Calculated properties

Q: What does CAM-B3LYP give for CrGaSe3 (space group P21/m, no. 11) (ferromagnetically ordered)?
A: The calculated energy band gap is 4.1 eV.